First-principles data

At the PBEsol level, monoclinic La2IrAg (P21/m) shows a formation energy of -0.5 eV per atom. According to optB88-vdW, LiZn2GaSe4 (I-42m) (remark: doubtful: it includes the strain energy of another functional's geometry) has a formation energy of -0.8 eV per atom. At the PBEsol level, tetragonal La2Bi (I4/mmm) shows a formation energy of -0.8 eV per atom. At the r2SCAN level, rhombohedral VO3 (R-3m) shows a formation energy of -1.8 eV per atom. At the optB86b-vdW level, CaIrZn (Imma) shows a formation energy of -0.5 eV per atom. At the PET-MAD-S 1.6 (machine-learned potential) level, orthorhombic LaCN2F (Cmcm) shows a formation energy of -1.9 eV per atom. According to AM05, Cs2PdH3Cl (Amm2) has a formation energy of -0.7 eV per atom. At the r2SCAN level, orthorhombic Ga3AlP2As2 (Amm2) shows a formation energy of -0.5 eV per atom. According to r2SCAN, Ge3C (R3m) has a formation energy of 0.6 eV per atom. At the r2SCAN+D3(BJ) level, monoclinic Ca2Mg2SiGe5 (Pm) shows a formation energy of -0.2 eV per atom. According to r2SCAN, Hf2TaN (Cmmm) has a formation energy of -0.8 eV per atom. At the HSE06 level, orthorhombic NbPt (Pmma) shows a formation energy of -0.8 eV per atom. At the PET-OMAD-S (machine-learned potential) level, ScAl3B8 (P6/mmm) shows a formation energy of -0.3 eV per atom. According to SevenNet-l3i5 (machine-learned potential), NbTaMo4 (Cmmm) has a formation energy of -0.1 eV per atom. At the PET-OMat-S (machine-learned potential) level, tetragonal PbGe13 (I-4m2) shows a formation energy of 0.1 eV per atom. According to r2SCAN, Cs2KLuCl6 (Fm-3m) has a formation energy of -2.5 eV per atom. At the r2SCAN level, orthorhombic GeSi5 (Imm2) shows a formation energy of 0.0 eV per atom. According to PBEsol, cubic VRh2Ga (Fm-3m) has a formation energy of -0.5 eV per atom. According to PBEsol, monoclinic NaAlS2 (C2/c) has a formation energy of -1.2 eV per atom. According to r2SCAN+rVV10, tetragonal W3Fe5 (P4/mmm) (remark: doubtful: it includes the strain energy of another functional's geometry) has a formation energy of 0.2 eV per atom. According to PET-MAD-S 1.6 (machine-learned potential), tetragonal BaSi2 (I41/amd) has a formation energy of -0.4 eV per atom. When BaSi2 (Pnma) is measured, the formation enthalpy is -36.6 kcal/mol (298 K). At the PBEsol level, tetragonal MgZr2Cu (P4mm) shows a formation energy of -0.1 eV per atom. According to PBEsol, cubic ScAg4Al (F-43m) has a formation energy of -0.1 eV per atom. According to MACE-MPA-0 (machine-learned potential), Ga4Al2PSb5 (P3m1) has a formation energy of -0.2 eV per atom. At the BEEF-vdW level, orthorhombic Mg4ZnS2Se3 (Imm2) shows a formation energy of -1.3 eV per atom. According to HSE06, orthorhombic Zr2AuAg (Pmmm) (remark: doubtful: it relaxed to a cell whose proportions differ from the given one's by over 8%) has a formation energy of -0.2 eV per atom. According to r2SCAN, Ba3SrAg4Te6 (Cm) has a formation energy of -1.2 eV per atom. According to optB86b-vdW, orthorhombic Ta2S5 (Cmmm) has a formation energy of -0.8 eV per atom. At the PBEsol+D3(BJ) level, tetragonal NaGaTe2 (P-4m2) shows a formation energy of -0.4 eV per atom. According to SevenNet-l3i5+D3(BJ) (machine-learned potential), rhombohedral BiAlSb2S6 (R3m) has a formation energy of -0.5 eV per atom. At the r2SCAN level, YAgAu2 (I4/mmm) shows a formation energy of -0.6 eV per atom. At the HSE06 level, tetragonal Ti8Mo2NiPt (I4/mmm) shows a formation energy of -0.2 eV per atom.